Simulation summary

[r2SCAN+rVV10] clean Ga-adatom GaN(000-1)-(2×2) surface, reaction Al(CH3)3(g) → Al(CH3)2* + CH3* (dissociative adsorption; Al(CH3)2 goes to the N rest atom and CH3 to the Ga adatom) at an adatom and the nearest rest atom (bare Ga and bare N), 1.05 nm² cell: length of the new Al-N bond in the product = 1.83 Å, length of the new C-Ga bond in the product = 1.95 Å